Calculated properties

HCHO* → HCO* + H* on Al/Cu-terminated θ-CuAl2(101) was studied in optB88-vdW//rev-vdW-DF2 (remark: not checked against measurements; the surface itself rearranges), where its energy of reaction with all species adsorbed separately equals 0.55 eV.

The reaction Ga-O-H* + SiH(NMe2)3 → Ga-O-SiH(NMe2)2* + HNMe2 (next cycle's ligand exchange; following O-H* + GaMe3 → O-GaMe2* + CH4 and then O-GaMe2* + H2O → O-GaMe(OH)* + CH4 and then O-GaMe(OH)* + H2O → O-Ga(OH)2* + CH4; the grafted Ga is bonded to one O and one OH of the surface) on hydroxylated α-cristobalite SiO2(101) (single silanols, 4.9 OH/nm²) (in-plane supercell area of 1.63 nm²) was studied in HSE06-D3(BJ)//r2SCAN+rVV10 (remark: not checked against measurements; the starting surface has a lower form), where its energy of the separated products relative to the separated reactants equals -1.28 eV and its reaction energy ΔE at the best site sampled, with reactants and products at infinite separation equals -1.34 eV.